When a metal with a share of the trapped electrons at an O vacancy holding one H (charge -1; with two electrons trapped on metals) in InGaZnO4 (amorphous, quench rate = 3 K/ps) is calculated with r2SCAN ΔSCF (remark: not checked against measurements; a learned potential made the glass; without the cell's charged background, about 0.2 eV higher per unit of positive charge; most sites may ionize in a larger cell; some sites include a lasting rearrangement of the glass; most sites are probably less stable than at charge +1), the average Ga 2p chemical shift at 14 gallium sites from the mean gallium binding energy in the defect-free film is -0.61 eV, the lowest shift in Ga 2p core-electron binding energy (ΔCEBE) among 14 gallium sites, measured from the gallium mean in the defect-free film is -0.95 eV and the Ga 2p chemical shift with respect to the average Ga 2p binding energy in the defect-free film, highest of 14 sites where that atom is gallium is -0.36 eV.